PET-MAD-S 1.6 (machine-learned potential) run on Ta₂V₃CN₄ in I4/mmm finished: lowest optical-branch frequency at the BZ center (negative for an imaginary mode) = 35.65 cm-1
PET-OMat-S (machine-learned potential) run on PbBi₂Te₄ in I4̄m2 (remark: without LO-TO splitting) finished: top zone-centre optical mode = 109 cm-1
LDA run on PVSe2Te2 in P2/m finished: electronic DOS in a window of about ±0.4 eV centered on the Fermi energy = 0.445 states/eV per atom, maximum local spin moment = 0.953 Bohr magnetons
PBE run on CuPt-ordered In₂SbAs in R3m, (0001)-plane biaxial strain: +1.2% (remark: doubtful) finished: electronic DOS in a window of about ±0.2 eV centered on the Fermi energy = 0.035 states/eV per atom
PBE run on LiBiCl₄, nanosheet, isotropic in-plane strain of +1.5% finished: calculated Eg (direct) = 3.054 eV
r2SCAN run on Mg₂InVO₆ in Cc, (001)-plane biaxial strain: +1% finished: calculated Eg (direct) = 2.336 eV
rev-vdW-DF2 run on WMo₃S₂Te₆ in Imm2, uniaxial ε_[100] = -2.25%, ε⊥ = 0 finished: calculated band gap = 0.26 eV
r2SCAN run on Ba₄Sb₃ in I4̄3d finished: average volume per atom = 41.6 Å3/atom
r2SCAN run on ScSnGeSbSe₅ in P3m1, (0001)-plane biaxial strain: +2% finished: electron band mass = 0.34 m_e
PBEsol run on ScBP₂ in P3̄m1, at p = 2.5 GPa finished: average volume per atom = 14.4 Å3/atom
PET-OMat-S (machine-learned potential) run on HgCd₅Se₂Te₄ in P3m1 (remark: without LO-TO splitting) finished: top zone-centre optical mode = 176 cm-1
LDA run on anti-CdI2-type Ti2O in P-3m1, +0.5% biaxial strain in the (0001) plane finished: electronic DOS in a window of about ±0.2 eV centered on the Fermi energy = 0.358 states/eV per atom, strain energy per atom = 0.671 meV atom⁻¹, direction-averaged in-plane stress σip (positive for tension) = 1.832 GPa
LDA run on ZrTa2C3 in C2/c finished: electronic DOS in a window of about ±0.4 eV centered on the Fermi energy = 0.280 states/eV per atom, E − E(Immm ordering) = -0.545 meV atom⁻¹
PBEsol run on MnCoNi₂ in Pmmm, (001)-plane biaxial strain: -2.4% (remark: not the ground state) finished: magnetization M = 1.26 μB per atom
PBE run on aurous chloride in P6₃mc (remark: doubtful: it relaxed to a cell whose proportions differ from the given one's by over 8%; without LO-TO splitting) finished: top zone-centre optical mode = 288 cm-1
PBEsol run on MgLu2O4 in I4/mmm, on the lattice of MgLa2O4 finished: electron band mass = 0.28 m_e